* amorphous InGaZnO4 (cooled at 270 K/ps), O atom (bonded to 1 In and 2 Ga; 2.66 Å from the defect) at interstitial H (charge -1; as H on metal; nearest metals Zn at 1.6 Å, Zn at 2.0 Å, In at 2.7 Å, Ga at 2.8 Å and Zn at 3.1 Å): r2SCAN (remark: such values missed their lab check; a learned potential made the glass; usually not the lowest form at this charge; includes a lasting rearrangement of the glass) quadrupole coupling C_Q of ¹⁷O 5.56 MHz, field-gradient asymmetry η 0.45